Simulation summary

| Formula | Space group | System | Theory | Remark | Result |
|---|---|---|---|---|---|
| a-SiO2/a-InGaZnO4 stack (model 2) | - | O atom (bonded to 2 Si at 1.59 to 1.62 Å with an angle of 133°; 4.9 Å from the defect's centre; 4.7 Å into the amorphous SiO2 from the interface) at an O vacancy (charge 0; 4.4 Å into the amorphous SiO2 from the interface) in a stack | HSE06 ΔSCF | atoms' shifts narrowly missed their lab check; one small model of the interface | O 1s core-level shift relative to the same atom in the defect-free structure 0.03 eV |
| cubic AlIn3As4 | P-43m | Cu interstitial (Cu_i), chemically ordered alloy | r²SCAN+rVV10 with HSE06 band edges + a hydrogenic model with r²SCAN's band mass | a lower state may be missing; spin-orbit coupling matters here, and is left out; less sure for a partly filled d or f shell | (+/0) donor level above the valence band 1.03 eV; donor ionization energy (+/0) 0.00 eV |
| conversion of surface-bound Al(CH3)3 and MoO2I2 into surface-bound Al(CH3)3I and MoO2I on Mo(110) | - | - | harmonic transition-state theory on RPBE//rev-vdW-DF2 | close to its periodic image, so may depend on the cell's size; only an estimate, as no saddle converged | log10 of the forward rate coefficient in s⁻¹ per surface site at 200 °C, for unit coverages of the reactants -1.1; log10 of the forward rate coefficient in s⁻¹ per surface site at 300 °C, for unit coverages of the reactants 1.5; log10 of the forward rate coefficient in s⁻¹ per surface site at 400 °C, for unit coverages of the reactants 3.3 |
| monoclinic (P21/c) Hf0.5Zr0.5O2 with B on 12.5% of the cation sites and compensating vacancies on 3.12% of the O sites | - | stress-free, one quasi-random Hf14Zr14B4O62 cell | r²SCAN+rVV10 | - | Z*(B), mean 2.58 e; Z*(Hf), mean 5.09 e; Z*(Zr), mean 5.15 e; Z*(O), mean -2.48 e |
| hydroxylated (0001) surface of α-Al2O3 with a bridging OH density of 15.3 nm⁻² | - | reaction O-H* + O-ZrCl3* → (O)2ZrCl2* + HCl (later ligand exchange; following O-H* + ZrCl4 → O-ZrCl3* + HCl; the grafted Zr is bonded to one O and two OH of the surface), 1.37 nm² surface cell | transition-state theory on RPBE//r²SCAN+rVV10 | r2SCAN+rVV10 missed its lab check on barriers; other bonds change too; the products lie above the transition state | lg(k/s⁻¹) at 100 °C -5.2; lg(k/s⁻¹) at 200 °C -1.3; lg(k/s⁻¹) at 300 °C 1.3; lg(k/s⁻¹) at 400 °C 3.1 |
| gas-phase dissociation Ru(acac)(CO)2 → Ru(acac)(CO) + CO | - | acac: acetylacetonato | ωB97M-V//ωB97X-D3(BJ) | not checked against measurements; far from the other functionals | dissociation energy at 0 K 2.12 eV |
| hexagonal boron nitride | - | H–H complex (H_i–H_i), at the measured lattice, charge +1, spin 1/2, about Cs symmetry, nucleus: B with 1 H at 1.34 Å and 3 N at 1.46 to 1.56 Å, 1.34 Å from the atom with the most spin | HSE06 | this charge is never the stable one; in a test radical the isotropic part was over 25% off the all-electron value | ¹¹B isotropic HFCC -10.9 MHz; dipolar hyperfine coupling T of ¹¹B (A∥ = a_iso + 2T) 11.8 MHz |
| organosilicate glass (SiCOH) with one methyl group to each Si (modelled as Si22C22O33H66) | - | one He atom, at one cell's bottleneck, centred 1.73 Å from the nearest atom of the undisturbed glass, closest contact He to H 2.23 Å | r²SCAN+rVV10 | the glass is a bond-switching model | distance covered in the barrier-crossing hop 4.9 angstrom; Δr_max of the glass atoms (initial to final state of the jump) 0.3 angstrom; activation energy for that single hop out of the shallower well (coarser computational settings) 0.08 eV; hopping barrier for that one jump from its deeper minimum, using coarser settings 0.09 eV |
| Si0.5Ge0.5(001)-(2×1) at the Si in-plane lattice parameter (ε = −2.0%), otherwise clean | - | reaction SiCl2* → SiCl* + Cl* (decomposition of an adsorbed fragment; the group's Cl moves to a surface Si atom that is two bonds from its site) bridging the two atoms of one dimer (Si and Si), 2.36 nm² surface cell | rev-vdW-DF2//r²SCAN+rVV10 | r2SCAN+rVV10 missed its lab check on barriers; one random arrangement of the alloy | E_a 0.40 eV; activation energy of the reverse reaction 0.54 eV |
| am-InGaZnO4 | - | Ga atom (neighbours O at 1.83, 1.85, 1.86 and 1.87 Å; nearest metal Zn at 2.88 Å; 3.97 Å from the defect) at interstitial H (charge +1; as a hydroxyl; nearest metals In at 2.6 Å, Ga at 2.7 Å, Zn at 2.7 Å, Zn at 2.8 Å and Ga at 3.0 Å) | r²SCAN ΔSCF | not checked against measurements; a learned potential made the glass; without the cell's charged background, about 0.2 eV higher per unit of positive charge | ΔBE(Ga 2p) relative to the Ga mean in the defect-free film -0.17 eV |
| gas-phase dissociative attachment (e + Zn(SiCl3)Cl → SiCl3 + ZnCl⁻) | - | - | ωB97M-V//ωB97X-D3(BJ) | not checked against measurements | thermodynamic energy threshold E_thr at 0 K 0.95 eV |
| Sr-substituted m-phase Hf0.75Zr0.25O2 (P21/c) with a Sr cation fraction of 3.12% and a compensating O-vacancy fraction of 1.56% | - | zero stress, one Hf23Zr8SrO63 special quasirandom structure (SQS) | HSE06 | not checked against measurements | average high-frequency dielectric constant ε_∞ 4.28 |
| the reaction Co(CO)* → Co* + CO* on Co/Si-terminated CoSi2(110) | - | - | r²SCAN+rVV10//rev-vdW-DF2 | this method puts whole depositions too far uphill | reaction energy with each species adsorbed separately -0.10 eV |
| Co (bulk) | P63/mmc | etch reaction Co(s) + HCOOH(g) → Co(HCOO)(g) + 0.5 H2(g) | RPBE//r²SCAN+rVV10 | only r2SCAN+rVV10 has a lab check's verdict | net reaction energy per atom removed 3.33 eV |
| monoclinic hafnium oxide | - | C–H complex (C_O–H_i), O site with Hf coordination number 4 and average bond distance 2.20 Å, supercell moment 1 μB for charge 0, 0 μB for charge -1, metastable atomic arrangement for charge 0 | r²SCAN | one charge is never the lowest (negative U); the host also self-traps holes; such energies were too low in their lab check | vertical transition energy for radiative hole capture, initial charge state -1 0.96 eV; vertical optical transition energy for hole ionization at q = 0 2.92 eV |
| Si(111) capped by a monolayer of H, one on each topmost Si | - | etch step (*Si)3SiH + H2O(g) + H2O(g) → (*Si)3Si(OH) + H2(g) + H2O(g) (H2O replacing H, with a second H2O as the proton's relay), 1.15 nm² surface cell | HSE06-D3(BJ)//r²SCAN+rVV10 | not checked against measurements | co-adsorption energy of both molecules before reaction (negative if bound) -0.46 eV; energy of reaction between the separated reactants and the separated products -0.47 eV; reaction energy from the separated reactants to the adsorbed products, before desorption -0.81 eV; ΔE_des for both gaseous products 0.34 eV |
| single Au atom on free-standing graphene with a 3-atom vacancy cluster (trivacancy) | - | - | r²SCAN+rVV10 | this method missed its lab check | binding energy at the global-minimum site with respect to the free atom, positive if bound 5.12 eV; energy at the most stable site relative to bulk Au -1.31 eV; energy at the most stable site relative to an adatom on the pristine sheet -4.62 eV |
| clean GaN(10-10) | - | band of the N-H stretch of NH bonded to three Ga (one mode per cell) at the reacting site after the step H2O(g) → OH* + H* (at two bonded surface atoms (bare Ga and bare N)), cell area 1.3 nm² | r²SCAN+rVV10 | the product may have lower forms | vibrational frequency in the harmonic approximation 3418 cm^-1; band position with Morse anharmonic correction 3259 cm^-1; harmonic frequency ω of the deuterated analog (D for H) 2497 cm^-1 |
| gas-phase reaction SiEt(NMe2)3 → SiH(NMe2)3 + C2H4 | - | - | transition-state theory on PBE0-D3(BJ) | not checked against measurements | decadic logarithm of k∞ in s⁻¹ at a temperature of 200 °C -27.3; decadic logarithm of k∞ in s⁻¹ at a temperature of 300 °C -20.4; decadic logarithm of k∞ in s⁻¹ at a temperature of 400 °C -15.6 |
| dissociative attachment (e + GaI → Ga⁻ + I, gas phase) | - | - | PBE0-D3(BJ)//ωB97X-D3(BJ) | not checked against measurements; an atom's spin-orbit lowering may be too small | thermodynamic energy threshold E_thr at 0 K 3.16 eV |
| amorphous multicomponent oxide with In, Ga and Zn cations in a mole ratio of 1:2:1 | - | Zn atom (neighbours O at 1.84, 1.88 and 1.90 Å; nearest metal Zn at 3.02 Å; 2.11 Å from the defect) at an O vacancy (charge +2; the missing O was bonded to 2 Ga and 1 Zn; nearest metals Zn at 2.1 Å, Ga at 2.7 Å, Ga at 2.9 Å, Ga at 3.3 Å and Ga at 3.3 Å) | r²SCAN | not checked against measurements; a learned potential made the glass; includes a lasting rearrangement of the glass; without the cell's charged background, about 0.2 eV higher per unit of positive charge; with the core hole its sign may differ | initial-state contribution to the Zn 1s binding energy shift from the average over Zn atoms in the defect-free film 0.60 eV; defect-induced initial-state shift in the Zn 1s binding energy of the same atom 0.76 eV |
| gas-phase ion-pair dissociation e⁻ + SiClI → SiCl⁺ + I⁻ + e⁻ | - | - | r²SCAN-D4//ωB97X-D3(BJ) | not checked against measurements | thermodynamic energy threshold E_thr at 0 K 7.44 eV |
| cyclic C(CHCH3)CHCHCHCH adsorbed on the Ir(211) surface | - | - | detailed balance with unit sticking on RPBE//rev-vdW-DF2 | the same calculation in rev-vdW-DF2 missed its lab check on binding energies | log10(k_des/s⁻¹) at 200 °C -2.8; log10(k_des/s⁻¹) at 300 °C 1.1; log10(k_des/s⁻¹) at 400 °C 3.7 |
| wurtzite GaN with Sb on 4.17% of the cation sites | - | stress-free, one quasi-random Ga46Sb2N48 cell | LDA | not checked against measurements; functionals disagree widely | kt² 0.1 % |
| amorphous TiO2 with 4.1 OH per nm² | - | reaction MoCl5 → MoCl4* + Cl* at a full inhibitor layer of acetic acid (bound by AcOH + OH* → C2H3O2* + H2O; 4.1 per nm²), 1.46 nm² cell, gas at 10 Pa | transition-state theory on rev-vdW-DF2//r²SCAN+rVV10 | not checked against measurements; one patch of a glass that a learned potential made; with estimated vibrations | Arrhenius activation energy referenced to the adsorbed state at 400 °C 0.68 eV; log10 of the first-order rate constant for reaction of the adsorbed species, in s⁻¹, at 400 °C 8.1; log k_b (base 10, backward reaction, s⁻¹) at 400 °C 10.9; log10 of the forward turnover frequency in s⁻¹ at 400 °C, neglecting the reverse reaction 0.2 |
| gaseous CH2SiH3⁻ | - | singlet, anion of: silylmethyl radical | ωB97X-D3(BJ) | - | zero-point energy 1.244 eV; ω_min (harmonic) 206 cm^-1; highest harmonic frequency 3154 cm^-1 |
| the reaction 2 RuH2(PF3)4(g) + 6 SiH2I2(g) → Ru2Si3(s) + 3 SiI4(g) + 8 PF3(g) + 8 H2(g) | - | - | optB88-vdW//rev-vdW-DF2 | this method missed its lab check, putting depositions too far uphill | reaction energy from total electronic energies 1.07 eV; reaction free energy at 200 °C with each gas at 1 bar -6.30 eV; reaction free energy at 300 °C with each gas at 1 bar -7.68 eV; reaction free energy at 400 °C with each gas at 1 bar -9.04 eV |
| gaseous IMe | - | name: 1,3-dimethylimidazol-2-ylidene | PBE0-D3(BJ)//ωB97X-D3(BJ) | - | vertical ionisation energy (VIE) 8.01 eV; adiabatic ionization potential 7.60 eV |
| copper–zirconium neutral-atom pair in isolation | - | lowest electronic state found, classical scattering, repulsive part of the potential, vs. center-of-mass energy | scalar-relativistic MP2 | not checked against measurements; less sure, as one determinant describes the pair poorly | MTCS at 100 eV 3.83 Å²; MTCS at 300 eV 2.42 Å²; MTCS at 1000 eV 1.38 Å²; MTCS at 3000 eV 0.735 Å² |
| amorphous multicomponent oxide with In, Ga and Zn cations in a mole ratio of 1:1:4 | - | O atom (bonded to 2 In and 2 Zn; 2.84 Å from the defect) at interstitial H (charge -1; as H on metal; nearest metals In at 1.8 Å, In at 2.0 Å, Zn at 3.0 Å, Zn at 3.0 Å and Zn at 3.2 Å) | r²SCAN | such values missed their lab check; a learned potential made the glass; usually not the lowest form at this charge; includes a lasting rearrangement of the glass | ¹⁷O QCC (C_Q) 2.15 MHz; quadrupolar asymmetry parameter η_Q 0.53 |
| loss of one H atom from adsorbed CH3NH to the Ru(10-11) surface, leaving CH3N* and H* | - | - | harmonic transition-state theory on r²SCAN+rVV10//rev-vdW-DF2 | the same calculation in rev-vdW-DF2 missed its lab check on barriers | decadic logarithm of the forward rate coefficient in s⁻¹ at 200 °C 7.5; decadic logarithm of the forward rate coefficient in s⁻¹ at 300 °C 8.5; decadic logarithm of the forward rate coefficient in s⁻¹ at 400 °C 9.3; log10 k_b (s⁻¹ per site, unit coverages) at 300 °C -0.3 |
| loss of one H atom from adsorbed CH2C(N)CH2O to the Cu(111) surface, leaving CH2C(N)CHO* and H* | - | - | harmonic transition-state theory on rev-vdW-DF2 | this method missed its lab check on barriers | decadic logarithm of the forward rate coefficient in s⁻¹ at 200 °C 4.6; decadic logarithm of the forward rate coefficient in s⁻¹ at 300 °C 6.1; decadic logarithm of the forward rate coefficient in s⁻¹ at 400 °C 7.2; log10 k_b (s⁻¹ per site, unit coverages) at 300 °C 4.7 |